Computed values

Task: estimate the DFT (PBEsol) result for ZrMnCoGe [#216] (+3% biaxial strain in the (001) plane, other dimensions held).
Answer: strain energy 31.96 meV per atom and ⟨σ∥⟩ (tension positive) 11.99 GPa

Q: What does DFT (LDA) give for magnesium pyrovanadate (Mg2V2O7) [#12] (-1.5% biaxial strain in the (100) plane)?
A: The strain energy is 2.894 meV per atom and the ⟨σ∥⟩ (tension positive) is -2.564 GPa.

Q: What does AM05 give for ScAlN2 [#59] (+3% uniaxial strain along [100])?
A: The strain energy is 12.16 meV per atom and the uniaxial stress σ (positive in tension) is 12.87 GPa.

Q: What does PET-OMAD-S+D3(BJ) (machine-learned potential) give for CdI2-type hafnium diselenide (-2.4% uniaxial strain along [11-20])?
A: The strain energy is 4.138 meV per atom and the uniaxial stress σ (positive in tension) is -2.477 GPa.

Task: estimate the MEAM (force field) result for Rh [P63/mmc] (+2% biaxial strain in the (0001) plane, other dimensions held).
Answer: strain energy 21.41 meV per atom and ⟨σ∥⟩ (tension positive) 11.81 GPa

Q: What does PET-MAD-S 1.6+D3(BJ) (machine-learned potential) give for Bi2OS2 [#129] (+3% biaxial strain in the (001) plane)?
A: The strain energy is 20.94 meV per atom and the ⟨σ∥⟩ (tension positive) is 4.973 GPa.

Q: What does PET-OMat-S (machine-learned potential) give for Ba4Pd4Te3Se [#44] (+2% biaxial strain in the (010) plane)?
A: The strain energy is 8.600 meV per atom and the ⟨σ∥⟩ (tension positive) is 2.268 GPa.

Task: estimate the DFT (r2SCAN) result for Rb3BAs2 [#15] (+1.8% shear strain between [001] and [010]).
Answer: strain energy 0.256 meV per atom and τ_shear 0.133 GPa